AgSbF6 in P-31c | r2SCAN+SOC | valence-band spin splitting 0.00 meV | VB spin-splitting coefficient α 0.00 eV Å | conduction-band spin splitting 0.00 meV | spin-splitting parameter α of the conduction band 0.00 eV Å
Lu2Mo3O12 in No. 15 | r2SCAN+SOC | valence-band spin splitting 0.00 meV | VB spin-splitting coefficient α 0.00 eV Å | conduction-band spin splitting 0.00 meV | spin-splitting parameter α of the conduction band 0.00 eV Å
Be2Br6Mg in No. 15 | r2SCAN+SOC | valence-band spin splitting 0.00 meV | VB spin-splitting coefficient α 0.00 eV Å | conduction-band spin splitting 0.00 meV | spin-splitting parameter α of the conduction band 0.00 eV Å
CsPaOSe2 in P21/m | r2SCAN+SOC | valence-band spin splitting 0.00 meV | VB spin-splitting coefficient α 0.00 eV Å | conduction-band spin splitting 0.00 meV | spin-splitting parameter α of the conduction band 0.00 eV Å
ordered Cs1.5K0.5AgSb in No. 6 | r2SCAN+SOC | valence-band spin splitting 31 meV | VB spin-splitting coefficient α 0.23 eV Å | conduction-band spin splitting 0.00 meV | spin-splitting parameter α of the conduction band 0.15 eV Å
Al2B2Na2O7 in No. 9 | r2SCAN+SOC | valence-band spin splitting 2 meV | conduction-band spin splitting 0.00 meV
Ag2AsNaO4 in No. 121 | r2SCAN+SOC | valence-band spin splitting 140 meV | conduction-band spin splitting 0.00 meV | spin-splitting parameter α of the conduction band 0.06 eV Å
AuC3NH5Cl in No. 11 | r2SCAN+SOC | valence-band spin splitting 0.00 meV | VB spin-splitting coefficient α 0.00 eV Å | conduction-band spin splitting 0.00 meV | spin-splitting parameter α of the conduction band 0.00 eV Å
C34H35N3O2 in No. 1 | r2SCAN+SOC | valence-band spin splitting 0.00 meV | conduction-band spin splitting 0.00 meV
I4NbOTl in No. 5 | r2SCAN+SOC | valence-band spin splitting 8 meV | VB spin-splitting coefficient α 0.24 eV Å | conduction-band spin splitting 1 meV | spin-splitting parameter α of the conduction band 0.10 eV Å
C8H18Cl2N6O4Pt in P-1 | r2SCAN+SOC | valence-band spin splitting 0.00 meV | VB spin-splitting coefficient α 0.00 eV Å | conduction-band spin splitting 0.00 meV | spin-splitting parameter α of the conduction band 0.00 eV Å
tetragonal scheelite BiVO4 in I41/a | r2SCAN+SOC | valence-band spin splitting 0.00 meV | VB spin-splitting coefficient α 0.00 eV Å | conduction-band spin splitting 0.00 meV | spin-splitting parameter α of the conduction band 0.00 eV Å